compound & space group & method & E − E(P4/nmm) [meV per atom] \\
\hline
h-WO$_{3}$ & P6/mmm & WC & 19.22 \\